RuTi (#221), at p = 3 GPa; GGA-PBEsol; DOS within ~0.2 eV of E_F 0.258 states/eV per atom; average electron speed at the Fermi level 7.150 10⁵ m/s
AlInN2 (#26), (001) plane strained biaxially by +2.4%, remaining dimensions unchanged; GGA-PBE; calculated E_g^dir 1.107 eV; vs lab value: Al0.5In0.5N (alloy, wurtzite, P63mc): optical gap = 2.56 eV (film, sputtered on sapphire, degenerate n-type 10^20-10^21 cm-3, Burstein-Moss shifted)